Q: What does r²SCAN+SOC give for Ge_Si (next to 3 Hf and 6 Pt) in ScHfPt4Si2 (No. 38) (Ge doping level: 25%)?
A: The mean density of states in a window of roughly ±0.4 eV centred on EF is 0.311 states/eV per atom.

Q: What does PBEsol give for a (101) film of Ti3TaMn2 (about 11 Å thick (on the ordered crystal's own axes), with Cu for the outermost Mn)?
A: The mean density of states in a window of roughly ±0.2 eV centred on EF is 1.005 states/eV per atom.

Task: estimate the PBEsol result for Sc3RuCo2Ga3 (No. 157).
Answer: mean density of states in a window of roughly ±0.4 eV centred on EF 0.808 states/eV per atom, spin polarization near the Fermi level -2.23 % and largest local magnetic moment (spin contribution) 0.181 μB

Task: estimate the r²SCAN+rVV10 result for Na_Ta (site 2 of 2) in 6R-TaS2 (No. 160) (1 of 8 replaced).
Answer: ΔE_sub 3.69 eV

Q: What does r2SCAN give for Ir_Pt in TiWCoPt (No. 47) (1 of 8 replaced)?
A: The ΔE_sub is 0.19 eV.

Task: estimate the r2SCAN result for GdNiAl4Ge2 (No. 166).
Answer: mean density of states in a window of roughly ±0.4 eV centred on EF 0.214 states/eV per atom and largest local magnetic moment (spin contribution) 7.080 μB

Q: What does HSE06 give for the (100) surface of Ni7GaAs2 (I4/mmm) (5.4 Å film) (remark: doubtful: it includes the strain energy of another functional's geometry)?
A: The surface formation energy is 1.54 J/m^2.

Task: estimate the HSE06 result for Br_Te (4-fold site) in Cr4VTe8 (No. 164) (1 of 16 replaced) (remark: doubtful: it includes the strain energy of another functional's geometry).
Answer: ΔE_sub -0.66 eV

Task: estimate the PET-OMat-S (machine-learned potential) result for V_Ag^0 (site 3 of 3) in Ba2Ag4Bi3Sb (No. 115) (30-atom simulation cell, with respect to the elemental phases).
Answer: ΔEf 0.15 eV

Q: What does HSE06+D3 give for a sheet of ZrPt2Se5Te (Cm) (2 layers)?
A: The average nearest-neighbor distance is 2.530 Å, the z_max − z_min of the atomic positions is 9.470 Å and the average layer spacing d_avg is 6.297 Å.

Q: What does vdW-DF-cx give for Ba substituting for Lu in Lu2Si2O7 (C2/m) (1 in 6) (remark: doubtful: it includes the strain energy of another functional's geometry)?
A: The ΔE_sub is 4.18 eV.

Task: estimate the BEEF-vdW result for Ir2CoZn (No. 99).
Answer: net magnetization 0.27 μB/atom

Task: estimate the HSE06 result for Ag2SiSe3 (No. 36).
Answer: unit-cell parameter a 12.34 Å, cell length b 7.326 Å, c-axis lattice parameter 6.658 Å, ρ_calc 5.308 g/cm^3, average nearest-neighbor distance 2.385 Å and smallest interatomic separation 2.232 Å

Task: estimate the HSE03 result for a thin (010)-oriented layer of Sc3Sb2Te (t_film ≈ 12 Å, surface ∥ parent {110}_cubic, outermost Sb → Bi).
Answer: workfunction 3.93 eV

Task: estimate the BEEF-vdW result for Ni9Ge2As (P4/mmm).
Answer: mean density of states in a window of roughly ±0.4 eV centred on EF 0.646 states/eV per atom

Task: estimate the BEEF-vdW result for the Sr2IrO3(100) surface (No. 71) (3.6 Å thick film).
Answer: mean density of states in a window of roughly ±0.2 eV centred on EF 0.480 states/eV per atom

Task: estimate the HSE06+D3(BJ) result for Cl substituting for Se (site 6 of 6) in TaW3Se6Te2 (P3m1) (1 in 18).
Answer: ΔE_sub 1.35 eV

Task: estimate the r²SCAN+D3(BJ) result for La2AsSe (No. 59).
Answer: mean density of states in a window of roughly ±0.4 eV centred on EF 0.393 states/eV per atom

Task: estimate the r2SCAN result for the (100) surface of LaPdCuSn2 (P4/nmm) (9.0 Å film).
Answer: mean density of states in a window of roughly ±0.2 eV centred on EF 0.608 states/eV per atom

Q: What does HSEsol give for a neutral Cu-on-Pd antisite (site 2 of 5) in Pd12CuSn3 (P4/mmm) (32-atom cell)?
A: The mean density of states in a window of roughly ±0.4 eV centred on EF is 0.445 states/eV per atom.

Task: estimate the MS1 result for the RbSnInCl6(11-20) surface (No. 149) (10.6 Å thick film).
Answer: ionization energy 6.85 eV

Task: estimate the HSE06 result for Sr_i^0 in Li2SrSe2 (No. 164) (30-atom supercell).
Answer: theoretical width of the largest electronic gap close to EF 3.497 eV and theoretical energy gap between occupied and unoccupied states 0.000 eV

Task: estimate the rMS-RPBEl result for Ag substituting for Cu in LaNi4Cu (F-43m) (1 in 4) (remark: doubtful: it includes the strain energy of another functional's geometry).
Answer: ΔE_sub -0.15 eV

Task: estimate the r²SCAN+D3(BJ)-ATM result for the Mg2TaN3(100) surface (No. 36) (15.2 Å thick film).
Answer: ionization energy 4.90 eV